| Compound | Space group | Theory | Result | measured |
|---|---|---|---|---|
| Be$_{3}$Co | Pm$\bar{3}$m, #221 | PBE | ρ 4.28 g cm⁻³; formation energy with respect to competing phases 28 meV per atom; cohesive energy E$_{c}$ 4.28 eV atom⁻¹; electronic density of states at the Fermi level N(E$_{F}$) 0.57 per eV per atom | - |
| aluminum tantalate | P2/c, #13 | r²SCAN | ρ 7.50 g cm⁻³; formation energy with respect to competing phases 8 meV per atom; cohesive energy E$_{c}$ 7.02 eV atom⁻¹ | AlTaO4 (alumotantite, Pbcn): density = 7.47 g/cm³ |
| TlLaThN2 | I4mm | r²SCAN | ρ 8.55 g cm⁻³; formation energy with respect to competing phases 88 meV per atom; cohesive energy E$_{c}$ 5.60 eV atom⁻¹; electronic density of states at the Fermi level N(E$_{F}$) 0.08 per eV per atom | - |
| alpha-lead tin fluoride | P4/nmm, #129 | r²SCAN | ρ 6.84 g cm⁻³; cohesive energy E$_{c}$ 4.09 eV atom⁻¹ | density = 6.57 g/cm³ (tetragonal, X-ray density) |
| α-copper indium diselenide | - | r²SCAN+rVV10 | ρ 5.77 g cm⁻³; formation energy with respect to competing phases -32 meV per atom; cohesive energy E$_{c}$ 3.58 eV atom⁻¹ | density = 5.75 g/cm³, cohesive energy = 3.239 eV per atom (heat of atomization) |
| IrOs$_{2}$B$_{2}$ | I4/mmm, #139 | LDA | ρ 18.18 g cm⁻³; electronic density of states at the Fermi level N(E$_{F}$) 0.51 per eV per atom | - |
| PdBa$_{2}$H | R$\bar{3}$m, #166 | PBEsol | ρ 5.58 g cm⁻³; electronic density of states at the Fermi level N(E$_{F}$) 0.59 per eV per atom | - |
| Bi$_{3}$Ni$_{2}$Er$_{3}$ | Imm2, #44 | r²SCAN | ρ 10.73 g cm⁻³; formation energy with respect to competing phases 27 meV per atom; electronic density of states at the Fermi level N(E$_{F}$) 0.12 per eV per atom | - |
| Pt$_{4}$LaRb | Pmma, #51 | r²SCAN+rVV10 | ρ 13.82 g cm⁻³; formation energy with respect to competing phases 18 meV per atom; cohesive energy E$_{c}$ 5.65 eV atom⁻¹; electronic density of states at the Fermi level N(E$_{F}$) 0.43 per eV per atom | - |
| AgLiF$_{6}$ | P$\bar{3}$1c, #163 | r²SCAN+rVV10 | ρ 3.79 g cm⁻³; cohesive energy E$_{c}$ 2.71 eV atom⁻¹ | - |
| Fe3Pd2CuSb3 | Cmme | r²SCAN | ρ 8.93 g cm⁻³; formation energy with respect to competing phases 125 meV per atom; cohesive energy E$_{c}$ 3.83 eV atom⁻¹; electronic density of states at the Fermi level N(E$_{F}$) 0.47 per eV per atom | - |
| Co$_{4}$W$_{2}$Rb$_{3}$As$_{6}$ | I4/mmm, #139 | r²SCAN | ρ 6.78 g cm⁻³; cohesive energy E$_{c}$ 3.94 eV atom⁻¹; electronic density of states at the Fermi level N(E$_{F}$) 0.299 per eV per atom | - |
| PdPb$_{2}$Br$_{6}$ | P2$_{1}$/c, #14 | r²SCAN+rVV10 | ρ 6.41 g cm⁻³; formation energy with respect to competing phases 25 meV per atom; cohesive energy E$_{c}$ 2.98 eV atom⁻¹ | - |
| ZrPbSi$_{2}$O$_{8}$ | Pmma, #51 | r²SCAN+rVV10 | ρ 5.97 g cm⁻³; formation energy with respect to competing phases 54 meV per atom; cohesive energy E$_{c}$ 6.17 eV atom⁻¹ | - |
| AsS2 | Pm | r²SCAN+rVV10 | ρ 3.19 g cm⁻³; cohesive energy E$_{c}$ 3.03 eV atom⁻¹ | - |
| ZrV2O7 | Pa-3 | r²SCAN | ρ 2.86 g cm⁻³; formation energy with respect to competing phases -37 meV per atom; cohesive energy E$_{c}$ 6.38 eV atom⁻¹ | density = 3.0223 g/cm³ (cubic, ceramic, 300 K, XRD Rietveld refinement) |